Compound	Case	Theory	Remark	Charge state stable throughout the bandgap of 4H-SiC [e]
Al on Si's site near the interface of nitrided SiO2 on the polar faces of 4H-SiC	0.5 Å into the 4H-SiC from interface 1, the Si face, (0001), of 4H-SiC against nitrided SiO2	r²SCAN	one site in one model; shallow levels aren't counted	-1